DFT results

r²SCAN predicts that the (111) surface of Ti3SiN4 [Pm-3m] (ending in Ti3Si over 4 N) has a work function φ of 4.4 eV.